Calculated properties

| Compound | Symmetry | Case | Functional | Remark | Result | observed |
|---|---|---|---|---|---|---|
| C incorporated into Al21Ga9In6N36 | - | - | HSE06 multiphonon capture (equal parabolas, linear coupling) plus radiative capture | - | common logarithm of the hole capture coefficient C_h -10.2 cm³/s | - |
| thiospinel CuNi2S4 | - | - | DFT-PBE | - | mean atomic volume 16 Å3/atom | - |
| Ni3Pd2Sb6 | P-3m1, #164 | - | DFT-r2SCAN | - | E_compound − E_competing phases 36 meV per atom; N(E_F) 0.42 per eV per atom | - |
| TiCoGa5 | P4/mmm | interstitial H | BEEF-vdW | - | single-atom hydrogen binding energy in the host -1.00 eV; volume change on inserting one H atom 3.6 Å³; Δμ_tot of the cell upon incorporation of a single H atom 0.00 μB | - |
| Sn incorporated into Al28Ga19In1N48 | - | - | r2SCAN (Freysoldt) | - | depth of E(+/−) -0.0990 eV; correlation energy (U) 0.285 eV; vertical (optical) ionisation energy 1.12 eV | - |
| HfO2: polar orthorhombic HfO2 with 1 C and 1 Zr added, and 1 Hf and 2 O removed, in charge state +2, structure b8cb2c | - | - | PBEsol | - | energy referenced to the starting point 0.42 eV | - |
| NbO10TaV2 | P21/c, #14 | - | DFT-HSE06 | - | calculated min. direct gap 3.62 eV | - |
| LaMgSi | P4/nmm | (111) surface | DFT-r2SCAN | - | work function 3.6 eV | - |
| AsBa2I | R-3m, #166 | - | r2SCAN+rVV10 | - | density 4.80 g/cm3; E_compound − E_competing phases -69 meV per atom; cohesive energy (E_coh) 4.00 eV/atom | - |
| La2O2Sb (103) | I4/mmm, #139 | - | r2SCAN+rVV10 | - | work function 2.5 eV | - |
| Au2Mg10Pd9 (112) | I4/mmm, #139 | - | DFT-r2SCAN | - | surface energy σ 1.1 J/m^2 | - |
| GaNaSiTe4 | I-4, #82 | - | r2SCAN+rVV10 | - | mean atomic volume 35 Å3/atom | - |
| SiC: 4H-SiC with 3 C added, in charge state +1, structure 01253f | - | - | PBEsol | - | energy referenced to the starting point -5.23 eV | - |
| Si: silicon with 1 P and 2 Sb added, and 4 Si removed, in charge state +2, structure f4f569 | - | - | PBEsol | - | energy referenced to the starting point 0.07 eV | - |
| HgZnGeS4 | I-4 | (112) surface | HSE06, with the vacuum from r2SCAN+rVV10 | - | IP (HSE06) 7.84 eV; depth of the HSE06 conduction band minimum below the vacuum level 5.35 eV | - |
| Cu/Co1/Ni3/Co1/Rh1/Cu1/Zn1 at +2% strain | - | - | DFT-PBEsol | - | strain energy per unit area of the magnetic layer and its cap 1.20 J/m^2 | - |
| Fe4LiMgP4 (0001) | P-3m1, #164 | - | PET-MAD (on structures that it relaxed, not DFT) | - | MLIP activation barrier E_a for N2 dissociation from the gas phase at MLIP-optimized geometries 2.65 eV; MLIP activation barrier E_a for dissociation of adsorbed N2 at MLIP-optimized geometries 2.82 eV | - |
| Ag2MnO6Te | P-31c, #163 | - | r2SCAN+U | - | density 6.45 g/cm3; E_compound − E_competing phases -37 meV per atom | - |
| ordered Hf0.5Zr0.5O | P-6, #174 | - | DFT-r2SCAN | - | bulk modulus K 216 GPa | - |
| B2 RuTa (111) | Pm-3m, #221 | - | DFT-PBE | - | work function 4.0 eV | - |
| Be4KLaN4 | P4/nbm, #125 | gap: HSE06, wavelength: 589, thickness: 500 | r2SCAN with independent particles and HSE06's gap, where absorption reaches 1 per μm | by direct transitions alone, 0.77 eV above the indirect gap | photon energy at α = 1 × 10⁴ cm⁻¹ 3.77 eV | - |
| PtPb2 | I4/mcm | - | DFT-r2SCAN | - | formation energy -0.2 eV/atom | - |
| Be2O3Zn | Imm2, #44 | - | DFT-r2SCAN | - | mean atomic volume 8 Å3/atom | - |
| cubic rhenium trioxide (111) | - | - | DFT-r2SCAN | - | work function 6.1 eV | ReO3 (Pm-3m): work function = 6.75 eV (film, polycrystalline) |
| Ba2Cu3Si | P6/mmm | - | DFT-r2SCAN | - | formation energy -0.1 eV/atom | - |
| KO8P2Sb | R-3, #148 | - | DFT-r2SCAN | - | mean atomic volume 14 Å3/atom | - |
| Bi3Pt2Sb | R-3, #148 | - | r2SCAN+rVV10 | - | net magnetization 0.0 μB per atom | - |
| germanium alloyed with 10% silicon and grown at 650 °C with 10^20.4 magnesium atoms per cubic centimeter | - | - | r2SCAN | - | log₁₀(p/cm⁻³) 18.96; acceptor energy level 0.0157 eV; decimal logarithm of the solubility in atoms per cubic centimetre 13.60; supersaturation of the dopant 1.04 eV | - |
| CeRh2 (110) | Fd-3m, #227 | - | DFT-PBE | - | work function 3.3 eV | - |
| BiF7Pb2 | Cm, #8 | - | DFT-r2SCAN | - | calculated min. direct gap 5.29 eV | - |
| Be3Al2Si6O18 | P6/mcc | - | DFT-r2SCAN | - | density 2.63 g/cm3; E_compound − E_competing phases -5 meV per atom; cohesive energy (E_coh) 6.44 eV/atom | density = 2.71 g/cm³ (beryl, emerald) |
| Li2NiSi3 | P63/mmc, #194 | H_i defect | DFT-r2SCAN | - | single-atom hydrogen binding energy in the host -0.97 eV; volume change on inserting one H atom 5.8 Å³; Δμ_tot of the cell upon incorporation of a single H atom 0.00 μB | - |